DFT results

| crystal | case | functional | remark | result |
|---|---|---|---|---|
| amorphous SiO₂ with 4.1 OH/nm² | reaction [C4H12NSi]* + CoCp(CO)2 → [C4H12NSi]Co(C5H5)(CO)* + CO (CoCp(CO)2 = dicarbonyl(cyclopentadienyl)cobalt) at a full inhibitor layer of bis(dimethylamino)dimethylsilane (bound by SiMe2(NMe2)2 + H* → SiC4H12N* + C2H7N; 2.1 per nm²), less one molecule per cell,, 1.45 nm² supercell | r2SCAN+rVV10 | one patch of a glass that a learned potential made; the reference layer relaxed to a lower form; the slab has a lower form | TS bond length of the reacting Co–N pair 2.15 Å; TS bond length of the reacting Co–C pair 2.35 Å |
| bare Ru(0001) slab | reaction [C6H6N]* + CoCp2 → C5H5* + [C6H6N]Co(C5H5)* (CoCp2 = bis(cyclopentadienyl)cobalt) at a full inhibitor layer of aniline (bound by aniline → C6H6N* + ½ H2; 1.9 per nm²), 1.57 nm² supercell | r2SCAN+rVV10 | - | TS bond length of the reacting Co–N pair 1.89 Å; smallest of 5 reacting Co–C interatomic distances at the saddle point 2.59 Å; longest reacting Co–C bond distance in the transition-state structure, of 5 4.64 Å; TS bond length of the reacting C–Ru pair 2.38 Å |